1. InGaZnO4 (amorphous, low density, 4.75 g/cm³), O atom (bonded to 2 Ga and 1 Zn; 2.91 Å from the defect) at an O vacancy holding one H (charge -1; as H on metal; the missing O was bonded to 2 In and 1 Ga; nearest metals Ga at 1.7 Å, In at 1.9 Å, Ga at 3.3 Å, Zn at 3.6 Å and In at 3.7 Å): LAK on r2SCAN geometries (remark: such values missed their lab check; a learned potential made the glass; it may ionize in a larger cell; metals trap two of the electrons, and in HSE06 such forms are almost never as stable as charge +1; the sign means little, as η is near 1) ¹⁷O NMR quadrupolar coupling parameter C_Q -4.48 MHz
2. non-crystalline In–Ga–Zn oxide with [In]:[Ga]:[Zn] = 10:1:1, O atom (bonded to 4 In; 3.41 Å from the defect) at an O vacancy (charge 0; the missing O was bonded to 4 In; nearest metals In at 1.9 Å, In at 2.1 Å, In at 2.3 Å, In at 2.3 Å and In at 3.4 Å): r2SCAN (remark: such values missed their lab check; a learned potential made the glass) ¹⁷O NMR quadrupolar coupling parameter C_Q 2.45 MHz, asymmetry parameter of the nuclear quadrupole interaction 0.86
3. In2O3 (amorphous), O atom (bonded to 4 In at 2.12 to 2.52 Å), defect-free quenched configuration #4: r2SCAN (remark: such values missed their lab check; a learned potential made the glass) ¹⁷O NMR quadrupolar coupling parameter C_Q -3.59 MHz, asymmetry parameter of the nuclear quadrupole interaction 0.60
4. non-crystalline In–Ga–Zn oxide with [In]:[Ga]:[Zn] = 2:1:1, O atom (bonded to 3 In and 1 Ga; 2.88 Å from the defect) at an O vacancy (charge 0; the missing O was bonded to 3 In and 1 Zn; nearest metals In at 1.8 Å, In at 2.0 Å, Zn at 2.1 Å, In at 2.6 Å and Ga at 3.3 Å): LAK on r2SCAN geometries (remark: such values missed their lab check; a learned potential made the glass) ¹⁷O NMR quadrupolar coupling parameter C_Q 3.48 MHz
5. amorphous In-Ga-Zn oxide (In:Ga:Zn = 1:1:2), O atom (bonded to 1 In and 3 Zn at 1.93 to 2.13 Å), defect-free, quenched sample 1: LAK on r2SCAN geometries (remark: such values missed their lab check; a learned potential made the glass) ¹⁷O NMR quadrupolar coupling parameter C_Q -2.25 MHz
6. non-crystalline In–Ga–Zn oxide with [In]:[Ga]:[Zn] = 1:3:2, O atom (bonded to 2 Ga and 1 Zn; 2.67 Å from the defect) at interstitial H (charge -1; as H on metal; nearest metals Zn at 1.7 Å, Zn at 1.7 Å, Ga at 2.8 Å, Ga at 3.0 Å and Ga at 3.4 Å): r2SCAN (remark: such values missed their lab check; a learned potential made the glass; usually not the lowest form at this charge) ¹⁷O NMR quadrupolar coupling parameter C_Q 6.13 MHz, asymmetry parameter of the nuclear quadrupole interaction 0.50
7. amorphous Ga-Zn oxide (Ga:Zn = 1:5), O atom (bonded to 1 Ga and 3 Zn; 3.42 Å from the defect) at an O vacancy holding one H (charge +1; as H on metal; the missing O was bonded to 2 Ga and 1 Zn; nearest metals Ga at 1.7 Å, Zn at 1.8 Å, Ga at 3.0 Å, Zn at 3.5 Å and Zn at 3.5 Å): HSE06 on r2SCAN geometries (remark: such values missed their lab check; a learned potential made the glass; includes a lasting rearrangement of the glass) ¹⁷O NMR quadrupolar coupling parameter C_Q 2.88 MHz
8. non-crystalline In–Ga–Zn oxide with [In]:[Ga]:[Zn] = 4:2:3, O atom (bonded to 2 Ga and 2 Zn at 1.94 to 2.05 Å), defect-free quenched configuration #1: r2SCAN (remark: such values missed their lab check; a learned potential made the glass) ¹⁷O NMR quadrupolar coupling parameter C_Q -1.88 MHz, asymmetry parameter of the nuclear quadrupole interaction 0.69